{"formula": "B0.522N0.478:H glass (8 at.% H, density 2.924 g/cm³)", "xc": "r2SCAN+rVV10", "remark": "a learned potential made the glass", "modulus of elasticity [GPa]": 461, "⟨CN⟩": 3.69, "average nearest-neighbor bond length [Å]": 1.544, "formation energy relative to the pure elements [eV/atom]": -0.791, "pressure (p) [GPa]": 9.3}
{"formula": "Si–N–O–H glass (43 at.% Si, 40 at.% N, 7 at.% O and 10 at.% H, density 2.879 g/cm³)", "xc": "r2SCAN+rVV10", "remark": "a learned potential made the glass", "modulus of elasticity [GPa]": 213, "average nearest-neighbor bond length [Å]": 1.800, "formation energy relative to the pure elements [eV/atom]": -1.01, "pressure (p) [GPa]": 1.0}
{"formula": "B0.397C0.207N0.397:H glass (42 at.% H, density 2.002 g/cm³)", "xc": "r2SCAN+rVV10", "remark": "a learned potential made the glass", "modulus of elasticity [GPa]": 134, "⟨CN⟩": 3.43, "average nearest-neighbor bond length [Å]": 1.486, "formation energy relative to the pure elements [eV/atom]": -0.425, "pressure (p) [GPa]": 9.9}
{"formula": "amorphous C35B30N20Si15 at 2.586 g/cm³", "xc": "r2SCAN+rVV10", "remark": "a learned potential made the glass", "modulus of elasticity [GPa]": 261, "⟨CN⟩": 3.50, "average nearest-neighbor bond length [Å]": 1.644, "formation energy relative to the pure elements [eV/atom]": -0.124, "pressure (p) [GPa]": 0.18}
{"formula": "B–C–N glass (35 at.% B, 30 at.% C and 35 at.% N, density 2.774 g/cm³)", "xc": "r2SCAN+rVV10", "remark": "a learned potential made the glass", "modulus of elasticity [GPa]": 352, "⟨CN⟩": 3.26, "average nearest-neighbor bond length [Å]": 1.475, "formation energy relative to the pure elements [eV/atom]": -0.376, "pressure (p) [GPa]": 9.0}
{"formula": "Si–C–O–H glass (16 at.% Si, 30 at.% C, 10 at.% O and 44 at.% H, density 2.336 g/cm³)", "xc": "r2SCAN+rVV10", "remark": "a learned potential made the glass", "modulus of elasticity [GPa]": 143, "average nearest-neighbor bond length [Å]": 1.725, "formation energy relative to the pure elements [eV/atom]": -0.400, "pressure (p) [GPa]": 12}